MnHf5Sb2 in I4/mcm, no. 140, (101)-oriented surface, t_film = 7.3 Å by SevenNet-l3i5 (machine-learned potential) => specific surface energy 1.2 J/m2
Sc3RuGa2Al3 in P-62m, (10-10) surface, 11.4 Å film by HSE06 hybrid DFT (remark: doubtful: it includes the strain energy of another functional's geometry) => specific surface energy 1.7 J/m2
arsenopyrite-type FeAsTe, (010)-oriented surface, t_film = 6.0 Å by HSE06 hybrid DFT => specific surface energy 1.0 J/m2
YNbAsO in P4/nmm, (100) surface, 3.9 Å film by HSE06 hybrid DFT (remark: doubtful: it includes the strain energy of another functional's geometry) => specific surface energy 1.4 J/m2